DFT results

Compound	Space group	System	Functional	Remark	Result
bare Si(100), with buckled dimers (p(2×2))	-	one impact of a neutral 25 eV Kr atom, incident along the normal, aimed at a point 0.1 Å from the highest Si atom, on a line that passes 0.10 Å from Si at the top and 1.82 Å from Si 1.4 Å below the top, slab at 0 K, depths below the host's highest atom, negative above it	r2SCAN molecular dynamics	one trajectory, not a mean	projectile dNN (t = 1.3 fs) 3.91 Å; projectile dNN (t = 9.9 fs) 3.26 Å; projectile dNN (t = 18.5 fs) 2.63 Å; projectile dNN (t = 27.4 fs) 2.08 Å; projectile dNN (t = 37.3 fs) 1.80 Å; projectile dNN (t = 51.5 fs) 2.37 Å
wurtzite BeO	-	Ta interstitial, dopant-favourable growth limit, μ_Ta − μ_Ta(elemental) = 0 eV	r2SCAN with HSE06 band edges	a lower state may be missing; not checked against measurements	E_f(q = 0, EF = E_VBM) 15.77 eV; E_f(q = -1, EF = E_VBM) 22.76 eV
SiH3CH3 adsorbed on Si-terminated NbSi2(10-12) precovered with 16.3 F per nm²	-	lateral cell area: 1.53 nm²	rev-vdW-DF2	this method missed its lab check on clean surfaces; the surface itself rearranges; it may split as it lands; the layer has a lower arrangement that the search missed; may include a further rebuilding of the surface	ΔE_ads (negative for stable adsorption) -0.29 eV
bare diamond(001)-2×1	-	neutral P atom on C's site, lateral cell area of 1.01 nm²	r2SCAN+rVV10	this method missed its lab check; a carrier lies partly on the slab's underside; a structure isn't fully relaxed; its electronic state is in doubt; the reference's carrier lies at the surface, so it depends on that one's depth	layer-9-to-layer-2 segregation energy, negative values favour segregation -3.40 eV
α-cristobalite SiO2(101) with 4.9 OCH3 per nm²	-	one impact of a neutral 25 eV Ar atom, incident along the normal, aimed at a point 0.1 Å from the highest Si atom, on a line that passes 1.24 Å from H 1.9 Å above the top and 1.33 Å from C 0.8 Å above the top, slab at 0 K, depths below the host's highest atom, negative above it	r2SCAN molecular dynamics	the total energy wasn't well conserved; one trajectory, not a mean	potential energy change ΔV at 42.2 fs along the trajectory 5.10 eV; potential energy change ΔV at 72.1 fs along the trajectory 11.26 eV; potential energy change ΔV at 111.7 fs along the trajectory 11.96 eV; potential energy change ΔV at 189.6 fs along the trajectory 9.25 eV; potential energy change ΔV at 250 fs along the trajectory 7.99 eV; potential energy change ΔV at 290.1 fs along the trajectory 6.37 eV
reaction Ru(chd)(CO)* → Ru(CO)* + chd* on Al/Ru-terminated RuAl(110)	-	chd: 1,3-cyclohexadiene	optB88-vdW//rev-vdW-DF2	this method puts whole depositions too far uphill	energy of reaction with all species adsorbed separately 0.63 eV
Ni(CH2CHCH2)Cp adsorbed on Al/Ni-terminated NiAl(110) precovered with 12.8 Al per nm²	-	lateral cell area: 0.94 nm²	optB88-vdW//rev-vdW-DF2	the same calculation in rev-vdW-DF2 missed its lab check on clean surfaces	ΔEf (ref. gaseous Ni(C3H5)(C5H5)) -2.10 eV
amorphous 4:1:1 indium-gallium-zinc oxide	-	Ga atom (bonded to 4 O; 2.83 Å from the defect) at interstitial H (charge +1; as a hydroxyl; nearest metals In at 2.5 Å, In at 2.6 Å, In at 2.6 Å, In at 2.7 Å and Ga at 2.8 Å)	LAK on r2SCAN geometries	such values missed their lab check; a learned potential made the glass	C_Q(⁷¹Ga) -7.5 MHz
amorphous oxide of Ga and Zn in the atomic ratio 1:2	-	Ga atom (bonded to 4 O at 1.81 to 1.90 Å), quenched, defect-free, sample ID 7	r2SCAN with semicore states	such values missed their lab check; a learned potential made the glass	C_Q(⁷¹Ga) -18.4 MHz
tetragonal Ru2Al3	I4/mmm	Br interstitial, at 1 bar Br2, assuming no compound formation	r²SCAN	not checked against measurements; the small cell strains the interstitial, raising its energy	log10 of the bromine solubility (atoms per host atom) at 100 °C -90.8; log10 of the bromine solubility (atoms per host atom) at 400 °C -52.8; log10 of the bromine solubility (atoms per host atom) at 800 °C -35.2
4H-SiC(000-1), with one H on each top C atom, after adsorbing 2.0 HCl per nm²	-	0.98 nm² cell	HSE06//r2SCAN+rVV10	a rebuilt layer, which a real surface needn't reach; on the hexagonally stacked one of this polytype's two terraces; r2SCAN+rVV10 missed its lab check on level shifts	surface-modification-induced change in vacuum level relative to the electrostatic potential at the slab center 1.34 eV
H_i in a-SnO2	-	H attached to Sn at a distance of 1.69 Å, q = -1, no O closer to H than the one at 2.15 Å	r²SCAN	a learned potential made the glass; this method's wavenumbers just missed their lab check	highest-frequency H vibrational mode (harmonic) 1968 1/cm; Bader charge on H -0.28 e